First-principles data

Task: estimate the binary-encounter-Bethe (BEB) theory on Hartree-Fock orbitals with an ωB97M-V threshold result for gaseous CoI2 (name: cobalt diiodide) (remark: not checked against measurements; Hartree-Fock's electronic state may differ from DFT's).
Answer: total electron ionization cross section at 70 eV 12.9 Å², total electron ionization cross section at 100 eV 11.9 Å², total electron ionization cross section at 200 eV 9.00 Å², total electron ionization cross section at 500 eV 5.20 Å² and total electron ionization cross section at 1000 eV 3.16 Å²

Task: estimate the r2SCAN+rVV10 result for the reaction MoOF4 → MoF4* + O* on bare (110) face of molybdenum (1.12 nm² periodic slab model) (remark: not checked against measurements; a structure isn't fully relaxed).
Answer: reaction energy to the adsorbed products, relative to the separated reactants -5.01 eV

Task: estimate the r2SCAN-D4/SMD//B3LYP-D4 result for the aqueous reaction H2O + H16Si10 (SMILES [SiH2]1[SiH]2[SiH2][SiH]3[SiH2][SiH]1[SiH2][SiH]([SiH2]2)[SiH2]3) → H16OSi10 (SMILES O[SiH]1[SiH]2[SiH2][SiH]3[SiH2][SiH]([SiH2]2)[SiH2][SiH]1[SiH2]3) + H2 (undissociated molecules at 1 mol/L in pure water, no explicit solvent) (remark: checked against only a few measurements).
Answer: reaction free energy at 25 °C -48.2 kJ mol⁻¹

Q: What does HSE06 (partly with r2SCAN force constants) + T-matrix and Boltzmann transport give for the point defect Ge_Mg in magnesium oxide (BTE-RTA at 300 K, neutral defect density of 1e20 cm^-3) (remark: the same calculation in r2SCAN missed its lab check)?
A: The phonon frequency at 50% cumulative lattice thermal conductivity is 6.1 THz and the phonon mean free path Λ corresponding to a normalized cumulative thermal conductivity of 50% is 30 nm.

Task: estimate the r2SCAN+rVV10 result for the reaction HfCl4 → HfCl3* + Cl* at a full inhibitor layer of trimethylamine (bound by NMe3 → C3H8N* + ½ H2; 3.4 per nm²) on bare W(110) (1.48 nm² cell) (remark: not checked against measurements; the inhibitors move aside, over an unknown barrier).
Answer: reaction energy to the adsorbed products, relative to the separated reactants -1.08 eV

Task: estimate the LAK result for Heusler ScCu2Ga (space group Fm-3m) (r2SCAN-optimized geometry).
Answer: ballistic-limit conductance per cross-sectional area, current crossing the (001) plane 0.526 ×10¹⁵ S/m², ballistic-limit conductance per cross-sectional area, current crossing the (110) plane 0.539 ×10¹⁵ S/m² and ballistic-limit conductance per cross-sectional area, current crossing the (111) plane 0.570 ×10¹⁵ S/m²

Task: estimate the r2SCAN-D4//ωB97X-D3(BJ) result for the gas-phase dissociative electron attachment e⁻ + InCl(NEt2) → In(NEt2)⁻ + Cl (remark: not checked against measurements).
Answer: thermodynamic energy threshold E_thr at 0 K 2.42 eV

Q: What does DFT (r2SCAN) give for an SnS-type monolayer of SnSe (at +2% biaxial strain, in a form with no polar shift, on the polar form's lattice) (remark: not checked against measurements)?
A: The total-energy difference E − E(polar) is 224.69 meV per 4-atom cell.

Task: estimate the transition-state theory on r2SCAN+rVV10 result for the reaction [C4H9O3P]H* + Hf(OtBu)4 → [C4H9O3P]Hf(OtBu)3* + tBuOH (Hf(OtBu)4 = tetrakis(tert-butoxo)hafnium) at a full inhibitor layer of butylphosphonic acid (bound by BuPO3H2 → PC4H10O3* + ½ H2; 5.4 per nm²), less one molecule per cell, on bare (111) face of copper (in-plane cell area 1.48 nm², pressure of the gas 10 Pa) (remark: not checked against measurements; a chelated product may be lower; a product has no bond to the surface, and might desorb; the reference layer relaxed to a lower form; the separated products may be too high; with estimated vibrations).
Answer: E_a,des of the gaseous product at 250 °C (Arrhenius) 0.59 eV, lg(A/s⁻¹), desorption of the gaseous product, T = 250 °C 13.5 and base-10 logarithm of the product desorption rate constant in s⁻¹ at 250 °C 7.8

Q: What does HISS + transition-state theory with r2SCAN prefactors give for an O vacancy in amorphous In-Ga-Zn oxide (In:Ga:Zn = 2:1:3) (remark: a learned potential made the glass; not checked against measurements)?
A: The σ(E_a) of the defect diffusivity across samples, q = +2, T = 100–400 °C is 0.32 eV.

Task: estimate the r2SCAN+rVV10 result for the etch step (*Si)2(*SiI)SiI + HI(g) → (*Si)(*SiI)SiI2 + *SiH (HI breaking the Si-Si back bond) on iodine-passivated Si(100)-2×1 surface with one iodine atom on each dimer atom (lateral cell size: 1.18 nm²) (remark: this method missed its lab check on barriers; a lower path may exist; includes the strain of a crowded layer).
Answer: energy barrier from the adsorbed reactants to the transition state 3.03 eV, ΔE_TS vs. isolated reactants 2.80 eV, reverse barrier 1.37 eV and overall forward barrier (maximum energy rise between any two states in reaction order) 3.03 eV

Q: What does LAK on r2SCAN geometries give for a Zn atom (bonded to 4 O at 1.87 to 2.16 Å) in amorphous phase of In-Ga-Zn-O with 2:1:2 cation stoichiometry (quenched structure 2, no defects) (remark: such values missed their lab check; a learned potential made the glass)?
A: The ⁶⁷Zn quadrupolar coupling constant C_Q is 33.9 MHz.

Task: estimate the rev-vdW-DF2//PBE0-D3(BJ) result for the gas-phase reaction Si2H6 → SiH3SiH + H2 (remark: the same calculation in ωB97M-V missed its lab check on main-group barriers; the saddle lies below the separated products).
Answer: single-step activation enthalpy at 298 K 189.0 kJ mol⁻¹

Task: estimate the DFT (r2SCAN) result for an O atom (neighbours Zn at 1.95 Å (which has 4 O), Zn at 1.98 Å (4 O), In at 2.19 Å (6 O), Zn at 2.30 Å (4 O); 2.65 Å from the defect) at interstitial H (charge -1; as H on metal; nearest metals Zn at 1.6 Å, Zn at 1.8 Å, Zn at 1.8 Å, Zn at 2.5 Å and Zn at 3.3 Å) in amorphous In-Zn-O with In:Zn = 1:3 (remark: not checked against measurements; a learned potential made the glass; usually not the lowest form at this charge; without the cell's charged background, about 0.2 eV higher per unit of positive charge; with the core hole its sign may differ).
Answer: initial-state O 1s core-level binding energy shift relative to the O average in the defect-free film -0.60 eV and defect-induced initial-state shift in the O 1s binding energy of the same atom -0.60 eV

Q: What does DFT (r2SCAN) give for an In atom (bonded to 5 O; to 6 O without the defect; 2.25 Å from the defect) at an O vacancy (charge +2; the missing O was bonded to 3 In and 1 Ga; nearest metals Ga at 2.1 Å, In at 2.3 Å, In at 2.4 Å, In at 2.5 Å and Zn at 3.1 Å) in InGaZnO4 in the amorphous state (remark: such values missed their lab check, which had only other elements; a learned potential made the glass; includes a lasting rearrangement of the glass)?
A: The ¹¹⁵In nuclear quadrupole coupling constant (C_Q) is -178 MHz and the η_Q is 0.63.

Task: estimate the PBE0-D3(BJ)//ωB97X-D3(BJ) result for the gas-phase dissociation 2-C4F8 → CF3CFCFCF2 + F (parent molecule: (E)-octafluoro-2-butene) (remark: not checked against measurements).
Answer: bond cleavage energy at 0 K 4.62 eV